Computed values

## wurtzite-phase AlN(0001) layer between two platinum (111) contacts held at the same potential, 8 cation planes thick, fcc Pt strained to fit the film, abrupt single-domain model, with 1/3 N added for each outermost cation at its top interface, polarized toward the top interface
LDA on r²SCAN+rVV10 geometries results
remark: not checked against measurements; an electrode reconstructed
out-of-plane electric field in the film (negative if it opposes the polarization): -2.6 MV/cm

## shorted Hf<sub>0.5</sub>Zr<sub>0.5</sub>O<sub>2</sub>-based FeCAP (Pca21 phase, (111) orientation) with Ir(111) electrodes, 6 cation planes thick, ordered alloy, fcc Ir strained to fit the film, abrupt single-domain model, polarization counted from cubic fluorite, with 1/2 H added for each outermost cation at its top interface, polarized toward the top interface
r²SCAN+rVV10 results
remark: not checked against measurements
out-of-plane electric field in the film (negative if it opposes the polarization): -0.6 MV/cm

## short-circuited TaC(111)/Al<sub>0.75</sub>Y<sub>0.25</sub>N(0001)/TaC(111) capacitor with a wurtzite film and Ta-terminated electrodes, 8 cation planes thick, ordered alloy with zigzag chains of the rarer cation, rock-salt TaC strained to fit the film, abrupt single-domain model
TASK on r²SCAN+rVV10 geometries results
remark: not checked against measurements; the electrode is strained by up to 6.2%
out-of-plane electric field in the film (negative if it opposes the polarization): 1.7 MV/cm

## shorted capacitor of polar (Pca21) Hf0.5Zr0.5O2 (001) on Ti-ended TiN(111) and under Au(111), 8 cation planes thick, ordered alloy, rock-salt TiN and fcc Au strained to fit the film, abrupt single-domain model, polarization counted from cubic fluorite, polarized away from the top interface
r²SCAN+rVV10 results
remark: not checked against measurements; the film became distorted at an interface
out-of-plane electric field in the film (negative if it opposes the polarization): -10.9 MV/cm

## ferroelectric o-phase (Pca21) ZrO<sub>2</sub> (001) layer between two grounded W (110) contacts, 8 cation planes thick, bcc W strained to fit the film, abrupt single-domain model, polarization counted from cubic fluorite, with 1 O added for each outermost cation at its top interface, polarized toward the top interface
TASK on r²SCAN+rVV10 geometries results
remark: not checked against measurements
out-of-plane electric field in the film (negative if it opposes the polarization): -1.2 MV/cm

## zero-bias junction of FE Hf<sub>0.5</sub>Zr<sub>0.5</sub>O<sub>2</sub>(001) (Pca2_1) with Ti-terminated TiN(111) on both sides, 8 cation planes thick, ordered alloy, rock-salt TiN strained to fit the film, abrupt single-domain model, polarization counted from cubic fluorite, with Nb in place of the metal of the electrode's first plane at its top interface, polarized away from the top interface
LDA on r²SCAN+rVV10 geometries results
remark: not checked against measurements; the film became distorted at an interface
out-of-plane electric field in the film (negative if it opposes the polarization): -2.8 MV/cm

## Pca2_1 Hf<sub>0.5</sub>Zr<sub>0.5</sub>O<sub>2</sub>(001) ferroelectric capacitor with Si-terminated CoSi<sub>2</sub>(001) electrodes under short-circuit boundary conditions, 8 cation planes thick, ordered alloy, fluorite-type CoSi2 strained to fit the film, abrupt single-domain model, polarization counted from cubic fluorite, with 1/2 O added for each outermost cation at its top interface, polarized away from the top interface
PBEsol on r²SCAN+rVV10 geometries results
remark: not checked against measurements; the electrode is strained by up to 5.1%
out-of-plane electric field in the film (negative if it opposes the polarization): -4.2 MV/cm

## wurtzite-phase Zn<sub>0.67</sub>Mg<sub>0.33</sub>O(0001) layer between two copper (111) contacts held at the same potential, 8 cation planes thick, ordered alloy with zigzag chains of the rarer cation, fcc Cu strained to fit the film, abrupt single-domain model
PBEsol on r²SCAN+rVV10 geometries results
remark: not checked against measurements; a band edge is near the Fermi level in r2SCAN+rVV10, so carriers may spill into the film
out-of-plane electric field in the film (negative if it opposes the polarization): 1.6 MV/cm

## wurtzite-phase Al<sub>0.67</sub>Sc<sub>0.33</sub>N(0001) layer between two molybdenum (110) contacts held at the same potential, 8 cation planes thick, ordered alloy with zigzag chains of the rarer cation, bcc Mo strained to fit the film, abrupt single-domain model, with 1/3 N added for each outermost cation at its top interface, polarized away from the top interface
RPBE on r²SCAN+rVV10 geometries results
remark: not checked against measurements; an electrode reconstructed
out-of-plane electric field in the film (negative if it opposes the polarization): 1.4 MV/cm

## FE BaTiO<sub>3</sub> (tetragonal, P4mm, (001) orientation) between the Ni-terminated faces of two NiAl(001) electrodes shorted together, 17 cation planes thick, ending in BaO, CsCl-type NiAl strained to fit the film, abrupt single-domain model
PBEsol in Quantum ESPRESSO on r²SCAN+rVV10 geometries results
remark: not checked against measurements
out-of-plane electric field in the film (negative if it opposes the polarization): -0.5 MV/cm

## shorted capacitor of wurtzite Al0.67Sc0.33N (0001) on Mo(110) and under Ru(0001), 8 cation planes thick, ordered alloy with zigzag chains of the rarer cation, bcc Mo and hcp Ru strained to fit the film, abrupt single-domain model, polarized away from the top interface
LDA on r²SCAN+rVV10 geometries results
remark: not checked against measurements
out-of-plane electric field in the film (negative if it opposes the polarization): -1.1 MV/cm

## FE PbZr<sub>0.5</sub>Ti<sub>0.5</sub>O<sub>3</sub> (tetragonal, P4mm, (001) orientation) between the Ni-terminated faces of two NiAl(001) electrodes shorted together, 16 cation planes thick, ending in (Zr,Ti)O2 below and PbO above, ordered alloy, CsCl-type NiAl strained to fit the film, abrupt single-domain model, polarized away from the top interface
r²SCAN+rVV10 results
remark: not checked against measurements; carriers spilled into the film in r2SCAN+rVV10, so barriers and fields reflect a pinned band edge, not the interface
out-of-plane electric field in the film (negative if it opposes the polarization): -5.7 MV/cm

## ferroelectric o-phase (Pca21) Hf<sub>0.5</sub>Zr<sub>0.5</sub>O<sub>2</sub> (001) layer between two grounded W (110) contacts, 8 cation planes thick, ordered alloy, bcc W strained to fit the film, single domain, polarization counted from cubic fluorite, with Si in place of all the outermost cations at its top interface, polarized toward the top interface
LDA on r²SCAN+rVV10 geometries results
remark: not checked against measurements
out-of-plane electric field in the film (negative if it opposes the polarization): -0.7 MV/cm

## wurtzite ZnO(0001) capacitor with shorted NiAl(110) electrodes, 8 cation planes thick, CsCl-type NiAl strained to fit the film, abrupt single-domain model
LDA on r²SCAN+rVV10 geometries results
remark: not checked against measurements; carriers spilled into the film in r2SCAN+rVV10, so barriers and fields reflect a pinned band edge, not the interface
out-of-plane electric field in the film (negative if it opposes the polarization): 4.8 MV/cm

## FE PbTiO<sub>3</sub> (tetragonal, P4mm, (001) orientation) between the Co-terminated faces of two CoAl(001) electrodes shorted together, 16 cation planes thick, ending in TiO2 below and PbO above, CsCl-type CoAl strained to fit the film, abrupt single-domain model, polarized toward the top interface
LDA on r²SCAN+rVV10 geometries results
remark: not checked against measurements; carriers spilled into the film in r2SCAN+rVV10, so barriers and fields reflect a pinned band edge, not the interface
out-of-plane electric field in the film (negative if it opposes the polarization): -2.7 MV/cm

## zero-bias junction of FE HfO<sub>2</sub>(001) (Pca2_1) with Ti-terminated TiN(111) on both sides, 8 cation planes thick, rock-salt TiN strained to fit the film, abrupt single-domain model, polarization counted from cubic fluorite, with 1 O added for each outermost cation at its top interface, polarized toward the top interface
PBEsol on r²SCAN+rVV10 geometries results
remark: not checked against measurements
out-of-plane electric field in the film (negative if it opposes the polarization): -1.1 MV/cm